Relaxed structures from a DFT study of a Ge dangling bond (backed by three Ge) near the interface of GeO2 on Ge(001)

They can include metastable forms and reference structures, such as a clean host or a free molecule. Learned potentials proposed many of the starting structures, and made any amorphous part.

A reaction's end (ClGe124H6O63, net moment 1 μB), relaxed in r2SCAN:
194
Lattice="11.3532 0 0 0 11.3532 0 0.4811 -0.3806 28.5721" pbc="T T T"
O 8.338 1.874 0.05
H 4.331 9.27 0.079
O 4.725 5.234 0.267
O 5.868 0.451 0.581
O 3.14 2.88 0.864
H 11.354 5.207 1.03
O 8.267 8.663 1.067
Ge 7.248 1.313 1.312
Ge 2.014 7.4 1.255
Ge 1.958 1.673 1.443
Ge 9.789 9.54 1.357
Ge 4.227 4.117 1.546
Ge 10.212 4.329 1.527
Ge 3.85 9.139 1.507
Ge 7.449 7.15 1.588
Ge 0.191 8.365 2.661
Ge 3.05 11.177 2.694
Ge 8.636 11.223 2.739
Ge 0.15 2.715 2.809
Ge 5.927 2.813 2.76
Ge 2.87 5.648 2.838
Ge 5.716 8.312 2.883
Ge 8.766 5.635 2.968
Ge 4.496 1.286 4.119
Ge 1.51 9.882 4.141
Ge 10.071 1.271 4.172
Ge 1.506 4.175 4.236
Ge 7.172 9.847 4.165
Ge 7.273 4.196 4.262
Ge 4.36 6.922 4.318
Ge 10.198 7.053 4.276
Ge 3.025 2.727 5.553
Ge 8.691 2.726 5.626
Ge 2.936 8.443 5.617
Ge 8.661 8.463 5.596
Ge 0.114 11.239 5.633
Ge 5.812 5.54 5.707
Ge 0.171 5.59 5.722
Ge 5.847 11.269 5.65
Ge 1.575 1.329 6.985
Ge 7.262 7.02 7.021
Ge 4.395 9.843 7.024
Ge 7.271 1.321 7.06
Ge 4.402 4.104 7.076
Ge 10.082 4.153 7.066
Ge 1.59 7.011 7.096
Ge 10.06 9.838 7.071
Ge 2.977 -0.085 8.432
Ge 8.67 -0.089 8.51
Ge 0.179 2.734 8.459
Ge 5.843 2.716 8.493
Ge 3.01 5.568 8.499
Ge 8.656 5.594 8.454
Ge 5.834 8.425 8.452
Ge 11.486 8.411 8.491
Ge 4.39 1.305 9.874
Ge 10.123 1.325 9.898
Ge 1.575 4.145 9.906
Ge 7.256 4.18 9.868
Ge 4.445 6.997 9.894
Ge 10.067 6.984 9.896
Ge 1.585 9.839 9.857
Ge 7.234 9.836 9.905
Ge 0.191 -0.12 11.305
Ge 5.776 -0.11 11.31
Ge 3.01 2.725 11.331
Ge 8.705 2.795 11.275
Ge 5.845 5.562 11.324
Ge 11.496 5.569 11.312
Ge 3.017 8.44 11.289
Ge 8.656 8.405 11.326
Ge 7.209 1.396 12.594
Ge 1.621 1.262 12.743
Ge 1.59 7.01 12.666
Ge 10.127 9.811 12.706
Ge 4.418 4.16 12.756
Ge 10.106 4.165 12.77
Ge 7.238 6.98 12.75
Ge 4.385 9.837 12.789
Ge 8.625 -0.035 13.919
Ge 11.569 2.691 14.122
Ge 2.969 5.605 14.122
Ge 5.856 2.731 14.16
Ge 8.688 5.614 14.191
Ge 5.79 8.377 14.177
Ge 11.583 8.389 14.155
Ge 2.991 -0.115 14.294
Ge 10.06 1.247 15.398
Ge 7.317 9.866 15.352
Ge 1.629 4.123 15.529
Ge 7.257 4.181 15.58
Ge 4.284 7.031 15.639
Ge 10.186 6.974 15.605
Ge 4.532 1.262 15.654
Ge 1.556 9.782 15.746
Ge 9.176 8.961 16.615
Ge 8.924 2.875 16.8
Ge 10.901 10.785 16.766
Ge 6.015 -0.226 16.934
Ge 3.357 3.026 16.925
Ge 11.35 5.259 16.936
Ge 5.652 5.476 16.917
O 10.089 4.082 17.31
Ge 2.949 8.392 17.288
O 4.511 4.248 17.52
H 6.894 0.628 17.845
O 6.387 6.435 18.226
O 8.422 8.848 18.226
H 0.561 5.572 18.299
O 10.836 0.18 18.389
O 8.429 2.166 18.351
O 2.621 2.408 18.409
Ge 4.678 9.726 18.418
O 2.094 7.353 18.521
O 10.677 7.454 19.345
O 3.924 11.086 19.274
O 1.139 9.662 19.549
O 6.72 3.913 19.599
Ge 9.231 8.403 19.711
O 5.495 8.741 19.655
Ge 8.241 3.048 19.843
Ge 6.372 7.234 19.792
Ge 0.98 7.935 19.764
Ge 11.172 10.758 19.918
Ge 2.662 2.998 20.053
O 9.633 4.037 20.154
O 3.823 4.291 20.25
O 1.112 3.717 20.343
O 7.973 7.495 20.489
O 9.802 9.839 20.544
Ge 5.48 4.424 20.749
Ge 4.007 0.238 20.933
O 0.41 0.61 20.987
O 5.697 6.142 21.003
O 3.069 1.696 21.142
O 8.053 1.955 21.19
O 5.676 0.603 21.329
Ge 10.987 3.881 21.254
O 1.316 7.549 21.43
O 3.477 10.273 21.928
O 10.958 5.405 22.045
Ge 6.57 1.882 22.108
O 5.735 3.433 22.174
O 10.714 2.668 22.457
O 5.691 8.466 22.51
Ge 11.413 1.081 22.642
Ge 0.47 6.724 22.749
O 10.25 -0.039 23.248
Ge 4.419 9.501 23.183
O 10.464 7.602 23.472
O 1.513 1.075 23.603
O 7.721 6.442 23.559
Ge 6.125 7.178 23.651
O 6.922 1.557 23.767
H 4.04 3.269 23.818
O 4.699 6.131 23.821
O 3.114 3.524 23.909
O 1.707 6.243 23.884
O 3.232 8.584 24.068
O 5.048 10.814 24.164
Ge 9.244 6.784 24.468
Ge 3.234 6.879 24.502
O 7.997 10.39 24.501
Ge 6.602 0.075 24.637
Ge 2.049 2.376 24.669
Ge 9.59 -0.252 24.861
O 10.06 5.311 24.944
O 0.583 3.242 24.959
O 6.004 8.193 25.094
O 10.482 9.811 25.605
H 9.526 1.023 25.676
O 8.729 7.778 25.815
O 2.917 1.587 25.979
Ge 11.088 4.364 26.007
O 3.209 6.681 26.244
O 6.507 0.591 26.307
Ge 7.093 7.939 26.421
O 1.712 10.317 26.414
O 0.639 7.764 26.709
O 10.076 3.159 26.791
Ge 11.609 9.455 26.855
O 1.055 5.018 26.979
O 6.561 6.392 27.032
Ge 2.696 0.237 27.056
Ge 1.798 6.584 27.319
O 6.819 9.314 27.469
O 4.208 10.822 27.503
Ge 5.959 10.859 27.551
Cl 9.786 6.035 28.106
O 7.591 3.829 28.218
Ge 9.246 3.215 28.327
O 10.947 9.833 28.438
O 1.794 0.739 28.475
Ge 6.863 5.418 28.46

A reaction's end (ClGe124H6O63, net moment 1 μB), relaxed in r2SCAN:
194
Lattice="11.3532 0 0 0 11.3532 0 0.4811 -0.3806 28.5721" pbc="T T T"
O 5.023 4.795 0.066
H 4.473 9.348 0.14
O 5.74 0.531 0.599
Cl 10.539 6.084 0.645
O 3.325 2.63 0.781
O 8.411 8.343 0.863
Ge 2.058 7.588 1.205
Ge 7.159 1.346 1.299
H 1.564 4.687 1.298
Ge 9.716 9.481 1.322
Ge 2.005 1.621 1.427
Ge 4.284 3.983 1.457
Ge 3.909 9.219 1.534
Ge 9.912 4.211 1.678
Ge 7.401 7.097 1.687
Ge 2.537 5.421 2.296
Ge 0.188 8.421 2.638
Ge 8.579 11.204 2.655
Ge 0.226 2.771 2.777
Ge 5.908 2.811 2.845
Ge 3.041 11.183 2.758
Ge 5.691 8.303 2.921
Ge 8.623 5.601 3.161
Ge 10.045 1.282 4.08
Ge 4.483 1.276 4.172
Ge 1.559 4.235 4.237
Ge 7.177 9.846 4.178
Ge 1.486 9.887 4.169
Ge 4.322 6.876 4.315
Ge 10.221 7.05 4.267
Ge 7.175 4.154 4.425
Ge 3.026 2.747 5.556
Ge 8.689 2.682 5.631
Ge 2.904 8.416 5.597
Ge 8.676 8.461 5.577
Ge 11.438 11.276 5.599
Ge 0.182 5.596 5.716
Ge 5.84 11.249 5.66
Ge 5.741 5.556 5.783
Ge 1.553 1.349 6.972
Ge 7.263 7.037 7.026
Ge 4.385 9.815 7.016
Ge 7.268 1.294 7.08
Ge 4.362 4.099 7.133
Ge 10.087 4.136 7.051
Ge 1.579 7.009 7.115
Ge 10.054 9.854 7.061
Ge 2.96 -0.088 8.396
Ge 8.657 5.584 8.426
Ge 8.662 -0.106 8.516
Ge 0.17 2.735 8.458
Ge 5.836 2.703 8.491
Ge 2.977 5.567 8.528
Ge 5.825 8.422 8.452
Ge 11.476 8.421 8.476
Ge 1.579 9.843 9.844
Ge 4.375 1.291 9.864
Ge 10.115 1.32 9.896
Ge 1.552 4.138 9.926
Ge 7.254 4.176 9.855
Ge 4.439 6.992 9.898
Ge 10.055 6.982 9.882
Ge 7.222 9.829 9.915
Ge 5.759 -0.116 11.3
Ge 11.542 -0.122 11.288
Ge 3.003 2.716 11.322
Ge 8.694 2.79 11.259
Ge 5.841 5.552 11.307
Ge 11.473 5.569 11.303
Ge 3.01 8.444 11.271
Ge 8.646 8.393 11.316
Ge 7.191 1.397 12.583
Ge 1.578 7.011 12.643
Ge 1.614 1.254 12.736
Ge 4.415 4.155 12.746
Ge 7.226 6.968 12.742
Ge 10.122 9.811 12.689
Ge 10.088 4.159 12.761
Ge 4.372 9.834 12.785
Ge 8.619 -0.033 13.889
Ge 11.558 2.685 14.096
Ge 2.958 5.607 14.089
Ge 11.579 8.386 14.132
Ge 5.846 2.728 14.154
Ge 8.671 5.601 14.177
Ge 5.774 8.367 14.158
Ge 2.984 -0.119 14.289
Ge 7.317 9.855 15.313
Ge 10.053 1.242 15.379
Ge 1.626 4.116 15.493
Ge 7.256 4.167 15.583
Ge 4.268 7.019 15.624
Ge 10.182 6.959 15.571
Ge 4.521 1.263 15.657
Ge 1.555 9.765 15.738
Ge 9.168 8.938 16.574
Ge 10.886 10.757 16.719
Ge 8.941 2.875 16.796
Ge 6.035 -0.224 16.893
Ge 3.336 3.035 16.916
Ge 11.357 5.258 16.898
Ge 5.636 5.464 16.89
O 10.101 4.087 17.315
Ge 2.955 8.389 17.295
O 4.494 4.249 17.524
H 6.918 0.622 17.807
H 0.591 5.612 18.242
O 6.357 6.471 18.174
O 8.422 8.818 18.191
O 10.801 0.138 18.346
O 8.466 2.172 18.357
O 2.519 2.478 18.386
Ge 4.708 9.736 18.383
O 2.118 7.384 18.577
O 3.983 -0.217 19.205
O 10.69 7.448 19.347
O 6.756 3.952 19.564
O 5.528 8.78 19.645
O 1.126 9.686 19.63
Ge 9.219 8.371 19.678
Ge 8.262 3.067 19.837
Ge 6.358 7.244 19.75
Ge 0.977 7.952 19.797
Ge 11.108 10.751 19.89
Ge 2.625 2.991 20.052
O 9.649 4.063 20.181
O 3.853 4.207 20.267
O 1.135 3.789 20.448
O 7.967 7.451 20.453
O 9.756 9.812 20.525
Ge 5.509 4.441 20.719
Ge 4.014 0.27 20.871
O 11.585 0.673 20.936
O 5.63 6.169 20.938
O 2.917 1.605 21.07
O 8.064 1.972 21.181
O 5.643 0.737 21.301
Ge 10.976 3.894 21.306
O 1.274 7.548 21.472
O 3.574 10.231 21.811
Ge 6.586 1.955 22.117
O 5.871 3.556 22.184
O 10.932 5.382 22.18
O 10.686 2.684 22.514
Ge 11.291 1.056 22.613
O 5.792 8.447 22.558
Ge 0.493 6.703 22.809
Ge 4.492 9.52 23.107
O 10.099 -0.036 23.218
O 1.373 0.923 23.602
O 3.371 2.904 23.665
O 7.789 6.447 23.722
O 10.539 7.541 23.67
O 6.981 1.573 23.756
Ge 6.203 7.212 23.764
O 1.803 6.229 23.879
O 4.76 6.176 23.937
O 3.265 8.644 23.978
H 3.92 3.535 24.144
O 5.051 10.852 24.095
Ge 3.273 6.982 24.505
Ge 6.566 0.134 24.648
Ge 2.08 2.185 24.589
O 7.941 10.407 24.622
Ge 9.31 6.727 24.656
O 0.777 3.313 24.831
Ge 9.554 -0.256 24.87
O 10.065 5.243 25.207
O 6.091 8.268 25.171
O 10.468 9.784 25.544
H 9.576 1.012 25.7
O 2.781 1.472 26.024
Ge 11.312 4.3 26.004
O 8.779 7.639 26.072
O 6.376 0.691 26.297
O 3.218 6.939 26.251
Ge 7.128 8.032 26.543
O 1.687 10.134 26.488
O 11.801 7.668 26.82
O 1.279 5.064 26.865
Ge 11.504 9.389 26.863
O 10.496 3.075 26.981
Ge 2.639 0.103 27.081
O 6.408 6.629 27.292
Ge 1.836 6.683 27.328
O 4.182 10.713 27.442
O 6.937 9.484 27.496
O 8.098 4.336 27.61
Ge 5.915 10.93 27.552
Ge 9.26 3.168 28.225
O 8.498 1.583 28.433
Ge 6.952 5.405 28.424
O 10.781 9.847 28.394
O 1.773 0.599 28.522

A reaction's end (ClGe124H5O63), relaxed in r2SCAN:
193
Lattice="11.3532 0 0 0 11.3532 0 0.4811 -0.3806 28.5721" pbc="T T T"
O 4.952 4.885 0.126
H 4.433 9.32 0.109
O 5.727 0.541 0.591
Cl 10.664 6 0.693
O 3.144 2.849 0.819
O 8.465 8.31 0.843
Ge 2.077 7.479 1.25
Ge 7.164 1.326 1.296
Ge 9.749 9.464 1.324
Ge 1.97 1.65 1.424
Ge 4.255 4.049 1.526
Ge 3.89 9.199 1.513
Ge 9.883 4.186 1.692
Ge 7.413 7.111 1.684
Ge 0.209 8.395 2.641
Ge 2.929 5.669 2.748
Ge 3.045 11.193 2.724
Ge 8.599 11.194 2.651
Ge 0.196 2.758 2.767
Ge 5.899 2.793 2.824
Ge 5.719 8.357 2.901
Ge 8.617 5.606 3.162
Ge 10.044 1.282 4.099
Ge 4.478 1.27 4.165
Ge 1.544 4.231 4.2
Ge 1.5 9.891 4.153
Ge 7.189 9.864 4.183
Ge 4.365 6.92 4.307
Ge 10.219 7.05 4.269
Ge 7.16 4.149 4.406
Ge 3.004 2.737 5.538
Ge 8.679 2.691 5.631
Ge 2.932 8.439 5.597
Ge 8.674 8.459 5.578
Ge 11.443 11.265 5.598
Ge 0.181 5.588 5.704
Ge 5.842 11.258 5.664
Ge 5.742 5.554 5.774
Ge 1.553 1.339 6.972
Ge 10.085 4.14 7.047
Ge 7.257 7.029 7.02
Ge 4.388 9.826 7.025
Ge 7.266 1.301 7.081
Ge 4.347 4.098 7.112
Ge 1.588 7.01 7.092
Ge 10.054 9.849 7.059
Ge 2.964 -0.086 8.401
Ge 8.653 5.585 8.422
Ge 8.663 -0.105 8.512
Ge 0.167 2.733 8.451
Ge 5.829 2.71 8.482
Ge 2.976 5.568 8.517
Ge 5.828 8.422 8.451
Ge 11.483 8.415 8.464
Ge 7.251 4.176 9.849
Ge 1.581 9.837 9.839
Ge 4.376 1.296 9.862
Ge 10.116 1.318 9.892
Ge 1.552 4.138 9.917
Ge 4.441 6.989 9.892
Ge 10.058 6.98 9.873
Ge 7.225 9.828 9.912
Ge 0.191 -0.127 11.283
Ge 5.761 -0.116 11.295
Ge 3.003 2.718 11.317
Ge 8.693 2.788 11.253
Ge 5.841 5.551 11.304
Ge 11.473 5.566 11.296
Ge 3.011 8.44 11.266
Ge 8.651 8.392 11.311
Ge 7.193 1.394 12.581
Ge 1.58 7.006 12.638
Ge 1.617 1.251 12.73
Ge 4.415 4.153 12.742
Ge 7.229 6.966 12.737
Ge 10.125 9.808 12.686
Ge 10.089 4.157 12.754
Ge 4.375 9.831 12.779
Ge 8.621 -0.037 13.886
Ge 11.559 2.68 14.089
Ge 2.959 5.604 14.086
Ge 11.582 8.382 14.127
Ge 5.846 2.725 14.151
Ge 8.673 5.598 14.172
Ge 5.777 8.365 14.153
Ge 2.986 -0.123 14.284
Ge 7.319 9.852 15.311
Ge 10.057 1.238 15.375
Ge 1.628 4.11 15.488
Ge 7.257 4.164 15.577
Ge 4.271 7.015 15.62
Ge 10.186 6.955 15.566
Ge 4.523 1.258 15.654
Ge 1.558 9.76 15.733
Ge 9.171 8.933 16.57
Ge 10.89 10.752 16.715
Ge 8.944 2.873 16.788
Ge 3.338 3.029 16.912
Ge 11.36 5.253 16.892
Ge 5.638 5.46 16.887
Ge 6.036 11.123 16.892
O 10.1 4.087 17.312
Ge 2.956 8.382 17.291
O 4.496 4.244 17.519
H 6.918 0.616 17.808
H 0.596 5.604 18.236
O 6.357 6.462 18.175
O 8.426 8.811 18.187
O 10.809 0.131 18.344
O 8.473 2.167 18.349
O 2.524 2.473 18.385
Ge 4.709 9.727 18.382
O 2.121 7.373 18.572
O 3.981 -0.229 19.206
O 10.692 7.437 19.347
O 6.763 3.944 19.562
O 5.527 8.77 19.646
O 1.131 9.673 19.626
Ge 9.222 8.364 19.674
Ge 8.271 3.061 19.83
Ge 6.361 7.235 19.751
Ge 0.981 7.94 19.793
Ge 11.116 10.74 19.886
Ge 2.635 2.987 20.05
O 9.656 4.058 20.181
O 3.862 4.206 20.262
O 1.142 3.781 20.45
O 7.971 7.447 20.451
O 9.761 9.806 20.52
Ge 5.518 4.43 20.719
Ge 4.021 0.261 20.871
O 11.6 0.658 20.934
O 5.643 6.158 20.944
O 2.936 1.606 21.071
O 8.074 1.956 21.166
O 5.654 0.716 21.3
Ge 10.983 3.88 21.307
O 1.278 7.532 21.468
O 3.574 10.229 21.818
Ge 6.6 1.937 22.107
O 5.877 3.535 22.18
O 10.942 5.36 22.195
O 10.684 2.662 22.505
Ge 11.309 1.042 22.61
O 5.793 8.441 22.554
Ge 0.498 6.693 22.808
Ge 4.498 9.517 23.109
O 10.139 -0.065 23.231
O 1.405 0.927 23.581
O 7.006 1.555 23.744
O 3.34 2.973 23.661
O 7.791 6.443 23.715
O 10.542 7.532 23.667
Ge 6.206 7.208 23.761
O 1.805 6.23 23.887
O 4.766 6.171 23.94
O 3.275 8.641 23.989
O 5.073 10.846 24.091
H 3.933 3.542 24.166
Ge 3.279 6.977 24.509
Ge 6.594 0.118 24.641
Ge 2.084 2.194 24.581
O 7.968 10.391 24.624
Ge 9.31 6.722 24.65
O 0.732 3.258 24.846
Ge 9.586 -0.285 24.881
O 10.059 5.238 25.209
O 6.101 8.269 25.165
O 10.484 9.745 25.563
H 9.613 0.981 25.714
O 2.821 1.472 25.994
Ge 11.299 4.288 26.003
O 8.781 7.627 26.071
O 6.399 0.679 26.288
O 3.235 6.929 26.258
Ge 7.133 8.028 26.541
O 1.696 10.148 26.476
O 1.291 5.045 26.829
O 0.488 7.662 26.894
Ge 11.533 9.381 26.883
O 10.468 3.09 26.995
Ge 2.653 0.115 27.064
Ge 1.871 6.64 27.344
O 6.403 6.63 27.285
O 4.191 10.725 27.44
O 6.943 9.476 27.503
Ge 5.926 10.925 27.544
O 8.032 4.306 27.641
Ge 9.23 3.165 28.235
O 8.503 1.562 28.431
Ge 6.922 5.422 28.444
O 10.809 9.861 28.408
O 1.787 0.635 28.495
